Calculated properties

NpFeRh₂ (space group P4/mmm) / r²SCAN / calculated band-gap energy (incl. SOC): 0.00 eV